{"formula": "α-cristobalite SiO2(101) with 4.9 single silanols per nm²", "case": "band of the O-H stretch of weakly hydrogen-bonded OH bonded to Si (the higher in wavenumber of 2 such; 2 modes per cell) at the reacting site before the step O-H* + SiMe3(NC4H8) → O-SiMe2(NC4H8)* + CH4, 1.6 nm² cell", "xc": "r2SCAN+rVV10", "remark": "not checked against measurements", "infrared intensity (per cell, field normal to the surface) [km/mol]": 8.4}
{"formula": "hydroxylated monoclinic HfO2(-111) slab carrying 2.3 bridging and 2.3 terminal OH groups per square nanometer", "case": "band of the bend of OH bonded to two Hf (the highest in wavenumber of 3 such; 2 modes per cell) at the reacting site before the step O-H* + HfCp2Cl2 → O-Hf(C5H5)2Cl* + HCl, 1.3 nm² cell", "xc": "rev-vdW-DF2", "remark": "not checked against measurements; other bonds also changed, which the equation doesn't show", "infrared intensity (per cell, field normal to the surface) [km/mol]": 7.4}
{"formula": "amorphous InGaZnO4 with 6.9 OH/nm²", "case": "band of the rock of CH3 bonded to Sn (the lower in wavenumber of 2 such; 2 modes per cell) at the reacting site after the step O-SnMe3* + H2O → O-SnMe2(OH)* + CH4 (earlier: SnMe4 binds at O-H and loses Me as CH4), 1.2 nm² cell", "xc": "PBEsol", "remark": "not checked against measurements; one small patch, and a learned potential made the glass; another conformer than in r2SCAN+rVV10; the product may have lower forms", "infrared intensity (per cell, field normal to the surface) [km/mol]": 0.8}
{"formula": "Ru(0001), with a quarter layer of O in hcp hollows (2×2)", "case": "band of the symmetric Ru-C stretch of CH2 bonded to C and two Ru (mixed with the skeletal bend at CH2 bonded to C and two Ru; one mode per cell) at the reacting site after the step ZnEt2 → ZnEt* + Et*, 1.0 nm² cell", "xc": "PBEsol", "remark": "not checked against measurements; the product may have lower forms", "infrared intensity (per cell, field normal to the surface) [km/mol]": 0.0}
{"formula": "bare Ir(111)", "case": "band of the symmetric Pt-C stretch of CH3 bonded to Pt (one mode per cell) at the reacting site after the step Pt(MeCp)Me3 → Pt(MeCp)Me2* + Me*, 1.0 nm² cell", "xc": "r2SCAN+rVV10", "remark": "not checked against measurements; other bonds also changed, which the equation doesn't show; the product may have lower forms", "infrared intensity (per cell, field normal to the surface) [km/mol]": 0.1}
{"formula": "β-Si3N4(0001) with 6.0 NH2/nm² and 6.0 NH/nm²", "case": "band of the rock of NH2 bonded to Si (4 modes per cell) at the reacting site before the step N-H* + Hf(MeCp)2Me(OMe) → N-Hf(MeCp)2(OMe)* + CH4, 1.5 nm² cell", "xc": "rev-vdW-DF2", "remark": "not checked against measurements", "infrared intensity (per cell, field normal to the surface) [km/mol]": 6.7}
{"formula": "2×1-reconstructed (100) face of silicon with one hydrogen atom chemisorbed on every dimer atom", "case": "band of the bend of CH bonded to two C (the lower in wavenumber of 2 such; 2 modes per cell) at the reacting site after the step Si-H* + Ir(acac)3 → Si-Ir(acac)2* + Hacac, 1.2 nm² cell", "xc": "rev-vdW-DF2", "remark": "not checked against measurements; the product may have lower forms", "infrared intensity (per cell, field normal to the surface) [km/mol]": 17}
{"formula": "hydroxyl-terminated α-Al2O3(0001) (15.3 μ-OH/nm²)", "case": "band of the antisymmetric Mo-F stretch of F bonded to Mo (mixed with the bend of OH bonded to two Al; the higher in wavenumber of 2 such; 2 modes per cell) at the reacting site after the step O-H* + MoF6 → O-MoF5* + HF, 1.4 nm² cell", "xc": "r2SCAN+rVV10", "remark": "not checked against measurements; the product may have lower forms; less sure, as it couples to atoms that were held", "infrared intensity (per cell, field normal to the surface) [km/mol]": 48}
{"formula": "clean Si0.5Ge0.5(001)-2×1", "case": "band of the Si-Si stretch of SiH3 bonded to Si (mixed with the motion of the slab's own bonds; one mode per cell) at the reacting site after the step SiH4(g) → SiH3* + H* (at the two atoms of one dimer (bare Si and bare Si)), 2.5 nm² cell", "xc": "PBEsol", "remark": "not checked against measurements; the product may have lower forms", "infrared intensity (per cell, field normal to the surface) [km/mol]": 0.4}
{"formula": "Ge(100)-(2×1) surface made up of H–Ge–Ge–OH dimers with all OH groups on one side of the row", "case": "band of the Hf-N stretch of N bonded to two C and Hf (mixed with the rock of CH3 bonded to C; the highest in wavenumber of 3 such; one mode per cell) at the reacting site after the step O-H* + Hf(NEtMe)4 → O-Hf(NEtMe)3* + HNEtMe, 1.3 nm² cell", "xc": "PBEsol", "remark": "not checked against measurements; the product may have lower forms; rough, from few k-points", "infrared intensity (per cell, summed over both in-plane directions) [km/mol]": 35}
{"formula": "adsorbate-free Mo(110)", "case": "band of the antisymmetric Mo-C stretch of C bonded to three Mo, O and W (the highest in wavenumber of 3 such; one mode per cell) at the reacting site after the step W(CO)6 → W(CO)5* + CO*, 1.1 nm² cell", "xc": "rev-vdW-DF2", "remark": "not checked against measurements; the product may have lower forms", "infrared intensity (per cell, field normal to the surface) [km/mol]": 1.0}
{"formula": "W(110)-(2×1)-O with O in threefold hollows at half-monolayer coverage", "case": "band of the rock of CH3 bonded to N (mixed with the antisymmetric N-C stretch of CH3 bonded to N; the 3rd highest in wavenumber of 3 such; 2 modes per cell) at the reacting site after the step SiMe3(NMe2) → SiMe3* + NMe2*, 1.1 nm² cell", "xc": "r2SCAN+rVV10", "remark": "not checked against measurements; the product may have lower forms", "infrared intensity (per cell, field normal to the surface) [km/mol]": 0.5}